{"formula": "AlHf2Zr3", "sg": "Amm2, no. 38", "xc": "DFT-HSE06", "remark": "doubtful: it includes the strain energy of another functional's geometry", "ΔH_mix relative to Hf5Al (P-62m) and Zr5Al (P-62m) [meV atom⁻¹]": 2.284}